Task: estimate the DFT-r2SCAN result for PbB₂S₄ in No. 66.
Answer: NN B–S separation 1.92 Å and NN Pb–S separation 3.07 Å

Q: What does DFT-r2SCAN give for Nb₂VB₆ in No. 191?
A: The shortest B–B bond length is 1.77 Å, the NN V–B separation is 2.31 Å and the NN Nb–B separation is 2.43 Å.